| Formula | Case | Theory | Remark | Result |
|---|---|---|---|---|
| Y,Ta-codoped polar orthorhombic ZrO2 (Pca2₁) with 6.25% Y and 6.25% Ta on the cation sites | stress-free, one quasi-random Zr28Y2Ta2O64 cell, uniform polarization reversal through the tetragonal structure | r2SCAN+rVV10 | - | mean anion displacement relative to the cations 0.569 angstrom; path-averaged Z* per anion -1.97 e |
| amorphous In-Ga-Zn-O (In:Ga:Zn = 1:3:2) | O atom (bonded to 1 In, 1 Ga and 1 Zn; 1.69 Å from the defect) at interstitial H (charge -1; as a hydroxyl; nearest metals Zn at 2.4 Å, In at 2.7 Å, Ga at 2.7 Å, Zn at 2.7 Å and In at 2.8 Å) | LAK on r2SCAN geometries | such values missed their lab check; a learned potential made the glass; metals trap two of the electrons, and in HSE06 such forms are almost never as stable as charge +1; includes a lasting rearrangement of the glass; the sign means little, as η is near 1 | ¹⁷O quadrupolar coupling constant C_Q 3.97 MHz |
| CH2CO_ads on iridium (111) | - | detailed balance with unit sticking on rev-vdW-DF2 | this method missed its lab check on binding energies | log10 of the desorption rate constant in s⁻¹ at 200 °C -0.6; log10 of the desorption rate constant in s⁻¹ at 300 °C 2.7; log10 of the desorption rate constant in s⁻¹ at 400 °C 4.9 |
| gas-phase dissociation AsH2(OtBu)⁺ → AsH2⁺ + OtBu | - | ωB97M-V//ωB97X-D3(BJ) | not checked against measurements; the ion is at best metastable | dissociation energy (T = 0 K) 3.36 eV |
| aqueous [Ce(HO2)2(H2O)5]⁺ | distorted tricapped trigonal prismatic, doublet, ligand bound by 2 O and 2 OH, protonated at coordinated O ×2; ligand, in any protonation state: peroxide | ωB97M-V/SMD//B3LYP-D4 with no outer waters | - | lowest Wiberg bond order from Ce to the ligand's O 0.57; highest Wiberg bond order from Ce to the ligand's O 0.59; Wiberg bond order from Ce to the ligand's OH 0.24; smallest Ce–O(water) Wiberg bond index (WBI) 0.23; greatest Ce–Ow Wiberg index among the water ligands 0.27 |
| reaction HI* → H* + I* on Si-terminated TiSi(210) (axes b < c < a) | - | RPBE//rev-vdW-DF2 | not checked against measurements | reaction energy for separately adsorbed reactants and products -0.94 eV |
| Hf in the symmetric tilt Σ3(111)/[1-10] GB of fcc Cu | one solute atom per 0.66 nm² | GGA-PBEsol | only its sign in r2SCAN was checked against measurements | Rice-Wang change in cleavage work per impurity atom (negative when embrittling), impurity at its minimum-energy site on either cleaved surface -0.17 eV |
| Ti-site vacancy in a-TiN | mean over sites | PBEsol on r2SCAN geometries | not checked against measurements; a learned potential made the glass; sites were chosen for an easy hop of the host's atom | vacancy-mediated migration barrier of an adjacent Ti atom into the empty site 1.39 eV |
| gas-phase dissociative ionization e⁻ + Sn(O)Me2 → SnMe2⁺ + O + 2 e⁻ | - | ωB97M-V//ωB97X-D3(BJ) | not checked against measurements | Eth (thermochemical, 0 K) 11.21 eV |
| Mo(110) with 3.6 × 10¹⁴ F atoms/cm² adsorbed onto its 0.5 ML (2×1) phase of threefold-hollow O | 1.12 nm² cell | r2SCAN+rVV10 | - | broken backbonds per supercell 0.0 |
| FCC Rh symmetric tilt grain boundary (Σ33, rotation axis [1-10], GB plane (225)) | - | GGA-PBEsol | the same calculation in r2SCAN missed its lab check; a lower structure may exist | grain boundary formation energy 1.205 J m⁻² |
| gas-phase protolysis Pt(MeCp)(CH3)3 + CH3CH(CH3)OH → Pt(CH3CH(CH3)O)(MeCp)(CH3)2 + CH4 | - | transition-state theory with Eckart tunneling on ωB97M-V//ωB97X-D3(BJ) | this method missed its lab check on rates | log10 of the reaction efficiency k/k_coll at 100 °C in the high-pressure limit -31.9; log10 of the reaction efficiency k/k_coll at 200 °C in the high-pressure limit -26.7; log10 of the reaction efficiency k/k_coll at 300 °C in the high-pressure limit -23.3; log10 of the reaction efficiency k/k_coll at 400 °C in the high-pressure limit -20.9 |
| amorphous SiO2 with 4.1 OH per nm² | reaction O-[C5H13O2Si]* + Hf(NMe2)4 → O-Hf(NMe2)3* + [C5H13O2Si]NMe2 (Hf(NMe2)4 = tetrakis(dimethylamido)hafnium) at a full inhibitor layer of trimethoxy(propyl)silane (bound by Si(nPr)(OMe)3 + H* → SiC5H13O2* + CH4O; 2.8 per nm²), 1.45 nm² cell, gas at 10 Pa | transition-state theory on rev-vdW-DF2//r2SCAN+rVV10 | not checked against measurements; one patch of a glass that a learned potential made; the slab has a lower form; with estimated vibrations | log k (base 10, k in s⁻¹) for the surface reaction from the adsorbed state at 250 °C -19.5 |
| polar orthorhombic (Pca21) ZrO2 with Er on 6.25% of the cation sites and compensating vacancies on 1.56% of the O sites | stress-free, one quasi-random Zr30Er2O63 cell, single domain, axis 1 the long one and 3 along the polarization as counted from fluorite | GGA-PBEsol | not checked against measurements | piezoelectric tensor element e33 -1.38 C/m²; piezoelectric tensor element e31 -1.14 C/m²; piezoelectric tensor element e32 -1.65 C/m²; piezoelectric tensor element e15 -0.18 C/m²; piezoelectric tensor element e24 0.76 C/m² |
| beta-silicon nitride | silicon–vacancy complex (Si_{N}–Va_{N}), charge +1, spin 1/2, on the N site with 3 Si at a mean 1.73 Å and the N site with 3 Si at a mean 1.74 Å, about C1 symmetry, nucleus: Si with 4 N at 1.72 to 1.74 Å, 5.93 Å from the atom with the most spin | r2SCAN on HSE06 geometries | the isotropic part lacks core polarization | isotropic part of the ²⁹Si hyperfine tensor -24.1 MHz; anisotropic part b of the silicon-29 hyperfine interaction (where A∥ = a + 2b) -2.01 MHz |
| gas-phase dissociative electron attachment e⁻ + GaMe2(OCH2CF3) → GaMe(OCH2CF3)⁻ + CH3 | - | r2SCAN-D4//ωB97X-D3(BJ) | not checked against measurements | Eth (thermochemical, 0 K) 1.22 eV |